Simulation summary

Formula & Space group & Method & Height above the crystal of the lowest other structure found, as a learned potential alone relaxes both [meV per atom] \\
\hline
Pb2HgCrO6 & Cmc21 & the learned potential PET-OMATPES & -47 \\
tetragonal RhBa$_{3}$O$_{5}$ & P4/mmm & the learned potential PET-OMATPES & 10 \\